DFT-HSE06 predicts that a Be_C center in 4H-silicon carbide (4H polytype, charge -1, spin 1/2, on the quasi-cubic site of C, about Cs symmetry, nucleus: Be with 4 Si at 1.97 to 2.02 Å, part of the defect and with the most spin) has a net p spin on the atom (in its PAW sphere) of 0.163 electrons. r2SCAN on HSE06 geometries predicts that the Zr_Al-Mg_Al associate in corundum (alumina) (charge +1, spin 1/2, about C1 symmetry, nucleus: Zr with 6 O at 1.98 to 2.18 Å, part of the defect, 4.33 Å from the atom with the most spin) (remark: the isotropic part lacks core polarization; in a test radical the isotropic part was over 25% off the all-electron value) has an axial ⁹¹Zr hyperfine coupling b (A∥ = a + 2b) of -0.63 MHz. ωB97X-D3(BJ) gives gaseous CoCp(C4H6) (name: (butadiene)(cyclopentadienyl)cobalt) a shortest Co-C distance (center to ligand) of 1.964 Å, a longest Co-C distance (center to ligand) of 2.103 Å and a C4H6-Co-Cp angle of 174 degrees. DFT-r2SCAN predicts that monolayer SiSe in the SnS structure (in a form that is relaxed from a start with the two planes slid opposite ways, and the metals close together between the chalcogens, on the polar form's lattice) (remark: not checked against measurements; the gap closes away from the polar form, so it's sensitive to the k-mesh; the gap closes, so it's sensitive to the k-mesh) has an energy relative to the polar form of -431.59 meV per 4-atom cell.